## bare Co(0001), surface Co atom (bonded to 9 Co, and to 2 F of the adsorbate; 0.2 Å above the adsorbate-free surface's top heavy atom) beside reacted NF3 (split into N (on Co) and 3 × F (on Co)), coverage 1.19 per nm²
PBEsol ΔSCF on r²SCAN+rVV10 geometries results
remark: its lab check passed, but had no case like this; other products may be lower; about the mean of a spin-split line
ΔBE(Co 2p3/2) vs. the substrate peak: -0.30 eV